DFT results

crystal & symmetry & functional & density ρ [g/cm3] & signed distance to the hull of all other phases (positive above) [meV/atom] & cohesion energy [eV atom⁻¹] & N(E_F) [per eV per atom] \\
\hline
Hf₅N₅O₂ & C2/m, monoclinic & DFT (r2SCAN) & 11.88 & 57 & 7.49 & 0.08 \\